Computed values

Calculations on CeCoIn5 in P4/mmm with r²SCAN (remark: in its own antiferromagnetic order) yield a net moment of 0.00 μB/atom. With vdW-DF-cx, we obtain for rock-salt TiN in Fm-3m a bulk modulus of 299 GPa. As measured, it has a bulk modulus of 277 GPa.